The band of the Si-C stretch of CH3 bonded to Si (mixed with the wag of SiH2 bonded to C and Si; one mode per cell) at the reacting site after the step SiH3CH3(g) → SiH2CH3* + H* (at two bonded surface atoms (bare Si and bare Si)) on otherwise H-passivated (110) surface of Si (1.3 nm² cell) was studied in PBEsol (remark: the product may have lower forms), where its average length of the bonds undergoing the stretching vibration equals 1.879 Å.
The band of the Si-O stretch of OH bonded to Si (mixed with the motion of the slab's own bonds; 3 modes per cell) at the reacting site before the step O-H* + SiH3(NiPr2) → O-SiH3* + HNiPr2 on amorphous SiO$_2$ surface model (OH coverage = 4.1 nm⁻²) (1.5 nm² cell) was studied in r2SCAN+rVV10 (remark: one small patch, and a learned potential made the glass), where its average length of the bonds undergoing the stretching vibration equals 1.619 Å, its bond-projected interatomic force constant in Cartesian coordinates equals 28.4 eV/Å² and its contribution of the assigned motion to the band equals 67 %.